{"compound": "non-crystalline InGaZnO4", "system": "O atom (bonded to 2 In, 1 Ga and 1 Zn; 3.63 Å from the defect) at an O vacancy (charge 0; the missing O was bonded to 3 In and 1 Ga; nearest metals Ga at 1.8 Å, In at 2.0 Å, In at 2.3 Å, In at 2.6 Å and Ga at 3.6 Å)", "method": "LAK on r2SCAN geometries", "remark": "such values missed their lab check; a learned potential made the glass; it may ionize in a larger cell", "C_Q(¹⁷O) [MHz]": 3.87}